DFT results

| crystal | case | functional | remark | result |
|---|---|---|---|---|
| a free-standing (011) film of 8 cation layers cut from monoclinic (P21/c) HfO2 | at +1.5% biaxial strain, bare | r2SCAN+rVV10 | not checked against measurements | spacing between cation layers 1 and 2 (counted from the surface, mean of both faces) 1.197 Å; spacing between cation layers 2 and 3 (counted from the surface, mean of both faces) 2.289 Å; spacing between cation layers 3 and 4 (counted from the surface, mean of both faces) 1.431 Å; spacing between cation layers 4 and 5 (counted from the surface, mean of both faces) 2.179 Å |
| cubic-derived (Fm-3m) ZrO2 (110) film with 8 layers of metal ions and vacuum on both sides | double-sided H2O adsorption, 3 per side per 36 Å² cell | r2SCAN+rVV10 | not checked against measurements; the film left that phase as it relaxed, and what it became depends on the search | spacing between cation layers 1 and 2 (counted from the surface, mean of both faces) 1.726 Å; spacing between cation layers 2 and 3 (counted from the surface, mean of both faces) 1.933 Å; spacing between cation layers 3 and 4 (counted from the surface, mean of both faces) 1.818 Å; spacing between cation layers 4 and 5 (counted from the surface, mean of both faces) 1.871 Å |
| a free-standing (010) film of 4 cation layers cut from polar orthorhombic (Pca21) Hf0.5Zr0.5O2 | polar axis c, Hf and Zr in alternate planes, in-plane lattice relaxed, with areas as cut, bare | r2SCAN+rVV10 | not checked against measurements | spacing between cation layers 1 and 2 (counted from the surface, mean of both faces) 2.247 Å; spacing between cation layers 2 and 3 (counted from the surface, mean of both faces) 2.705 Å |